{"formula": "α-cristobalite SiO2(101) surface with a single-silanol density of 4.9 nm⁻²", "case": "reaction O-SiMe3* + WF6 → O-WF5* + SiMe3F (inhibitor's displacement; following O-H* + SiMe3(NMe2) → O-SiMe3* + HNMe2; the grafted Si is bonded to one O of the surface), cell cross-section 1.63 nm² parallel to the surface", "xc": "transition-state theory on ωB97M-V//r2SCAN+rVV10", "remark": "not checked against measurements; a higher saddle may lie on the way", "log10 of the rate constant of crossing the barrier in s⁻¹ (from the adsorbed state, 300 °C)": -4.8, "log10 of the rate constant of crossing the barrier in s⁻¹ (from the adsorbed state, 400 °C)": -2.7}